{"formula": "bare monoclinic ZrO2(-111)", "case": "surface Zr atom (bonded to 6 O, and to O of the adsorbate; 1.3 Å below the adsorbate-free surface's top heavy atom) beside intact adsorbed H2O, coverage 0.75 per nm²", "xc": "PBEsol ΔSCF on r2SCAN+rVV10 geometries", "remark": "its lab check passed, but had no case like this; at best metastable, as a reacted form is lower; less sure for a transition metal in a compound", "Zr 3d5/2 BE shift from the substrate signal [eV]": 0.07}